formula & case & theory & remark & quadrupole interaction constant eQV_zz/h for zirconium-91 [MHz] & Voronoi spin population of the atom [electrons] \\
\hline
monoclinic ZrO2 & germanium–germanium complex (Ge_Zr–Ge_Zr), charge -1, spin 1/2, about C1 symmetry, nucleus: Zr with 7 O at 2.05 to 2.27 Å, 3.64 Å from the atom with the most spin & DD-PBE0 on HSE06 geometries & this charge is never the stable one & -20.3 & 0.009 \\